First-principles data

[HSE06] baddeleyite-type HfO2, oxygen interstitial, -1 charge state, S = 1/2, symmetry close to C1 (remark: this charge is never the stable one): combined contribution of all hafnium atoms to the net spin magnetisation = -0.04 electrons, combined contribution of all oxygen atoms to the net spin magnetisation = 1.04 electrons